crystal & system & method & remark & result \\
\hline
amorphous HfO$_2$ surface with an OH density of 6.7 nm⁻² & reaction O-H* + Hf(OtBu)4 → O-Hf(OtBu)3* + tBuOH (Hf(OtBu)4 = tetrakis(tert-butoxo)hafnium) at a full inhibitor layer of butylphosphonic acid (bound by BuPO3H2 + OH* → PC4H10O3* + H2O; 3.3 per nm²), less one molecule per cell,, 1.19 nm² cell, gas at 10 Pa & transition-state theory on rev-vdW-DF2//r2SCAN+rVV10 & not checked against measurements; a surface atom is drawn up, over an unknown barrier; one patch of a glass that a learned potential made; the separated products may be too high; with estimated vibrations & Arrhenius desorption energy E$_{des}$ of the gaseous product, T = 250 °C 0.89 eV; log10[k$_{des}$(product) (s⁻¹)] at 250 °C 10.5 \\
amorphous SiO$_2$ surface with an OH density of 4.1 nm⁻² & reaction C2H3O2* + NH3 → AcOH + NH2* at a full inhibitor layer of acetic acid (bound by AcOH + OH* → C2H3O2* + H2O; 3.4 per nm²), 1.45 nm² cell, gas at 10 Pa & transition-state theory on HSE06-D3(BJ)//r2SCAN+rVV10 & r2SCAN+rVV10 missed its lab check on layers' densities and losses; one patch of a glass that a learned potential made; the slab has a lower form & Arrhenius desorption energy E$_{des}$ of the gaseous product, T = 250 °C 0.50 eV; log10[k$_{des}$(product) (s⁻¹)] at 250 °C 12.0 \\
amorphous Si3N4 with 4.3 NH2 and 4.3 NH per nm² & reaction [C2H4S2]H* + HfCl4 → [C2H4S2]HfCl3* + HCl at a full inhibitor layer of 1,2-ethanedithiol (bound by ethanedithiol + NH2* → C2H5S2* + NH3; 3.4 per nm²), less one molecule per cell,, 1.16 nm² cell, gas at 10 Pa & transition-state theory on rev-vdW-DF2//r2SCAN+rVV10 & not checked against measurements; its edge-sharing tetrahedra may be unusually reactive; one patch of a glass that a learned potential made; the reference layer relaxed to a lower form; the slab has a lower form; with estimated vibrations & Arrhenius desorption energy E$_{des}$ of the gaseous product, T = 250 °C 0.43 eV; log10[k$_{des}$(product) (s⁻¹)] at 250 °C 11.7 \\
amorphous Al2O3 with 7.2 OH per nm² & reaction O-H* + SiHCl3 → O-SiHCl2* + HCl, 1.11 nm² cell, gas at 10 Pa & transition-state theory on ωB97M-V//r2SCAN+rVV10 & not checked against measurements; one patch of a glass that a learned potential made; other bonds change too; the slab has a lower form & Arrhenius desorption energy E$_{des}$ of the gaseous product, T = 250 °C 0.36 eV; log10[k$_{des}$(product) (s⁻¹)] at 250 °C 11.3 \\
amorphous TiO2 with 4.1 OH per nm² & reaction O-H* + MoO2Cl2 → O-MoO2Cl* + HCl at a full inhibitor layer of 3-hexyne (bound by hexyne + H* → C6H11*; 2.7 per nm²), less one molecule per cell,, 1.46 nm² cell, gas at 10 Pa & transition-state theory on rev-vdW-DF2//r2SCAN+rVV10 & not checked against measurements; one patch of a glass that a learned potential made; the separated products may be too high; with estimated vibrations & Arrhenius desorption energy E$_{des}$ of the gaseous product, T = 400 °C 0.32 eV; log10[k$_{des}$(product) (s⁻¹)] at 400 °C 12.6 \\